crystal, symmetry, system, functional, remark, formation energy per atom [eV atom⁻¹]
trigonal Al4PAs3, No. 156, -, LDA, doubtful: it includes the strain energy of another functional's geometry, -0.5
orthorhombic AgCuHgI4, No. 16, -, vdW-DF, doubtful: it includes the strain energy of another functional's geometry, -0.6
Mn2Bi2Rh2O9, Pbam, -, PBE+U, -, -1.4
monoclinic RbGeI3, No. 11, -, PBE, -, -0.9
trigonal Sn2Ge3Si3, No. 156, -, r²SCAN, -, 0.1
tetragonal Sr2SnNbO6, No. 123, -, LDA, -, -2.9
MgGeO2, P4mm, -, rev-vdW-DF2, -, -1.8
trigonal Cd6SSe2Te3, No. 156, -, PBEsol, -, -0.5
CdAl4As4S, R3m, -, r²SCAN, -, -0.7
monoclinic Hf4CN3, No. 12, started as C2/m (form 1), r²SCAN, -, -1.8
LuGa2AlO6, Cm, -, PBE+D3(BJ), doubtful: it includes the strain energy of another functional's geometry, -2.6
monoclinic Ga4AlAsSb4, No. 8, -, LDA, -, -0.2